DFT results

HfRh2Al5 (No. 139), (100) surface plane, 8.1-Å-thick slab / optPBE-vdW / electronic density of states near the Fermi level (within about 0.2 eV): 0.588 states/eV per atom
Au2AgZn (No. 123), (110) surface plane, 10.4-Å-thick slab / WC (remark: doubtful) / electronic density of states near the Fermi level (within about 0.2 eV): 0.224 states/eV per atom
ScMnGe (No. 129), (100) surface plane, 9.5-Å-thick slab / LDA / electronic density of states near the Fermi level (within about 0.2 eV): 1.012 states/eV per atom / spin polarization around the Fermi energy: -13.34 % / maximum site-projected spin moment: 2.394 Bohr magnetons
Ta2Ru (No. 123), (110) surface plane, 9.0-Å-thick slab / r2SCAN+D3(BJ) / electronic density of states near the Fermi level (within about 0.2 eV): 0.870 states/eV per atom
CuSbSe (No. 31), (100) surface plane, 9.6-Å-thick slab / vdW-DF-cx / electronic density of states near the Fermi level (within about 0.2 eV): 0.369 states/eV per atom
CoGaGe, (110)-oriented film, approximately 10 Å thick, indexed in the ordered unit cell, with Mn on the outermost Co sites / GGA-PBEsol / electronic density of states near the Fermi level (within about 0.2 eV): 0.621 states/eV per atom / spin polarization around the Fermi energy: 0.23 % / maximum site-projected spin moment: 3.086 Bohr magnetons
CaMgLa2 (No. 99) / vdW-DF-cx / electronic density of states near the Fermi level (within about 0.2 eV): 1.252 states/eV per atom / average band velocity magnitude at EF: 2.735 10⁵ m/s
L21 YPd2Sn, (110) surface plane, 7.1-Å-thick slab / HISS / electronic density of states near the Fermi level (within about 0.2 eV): 0.294 states/eV per atom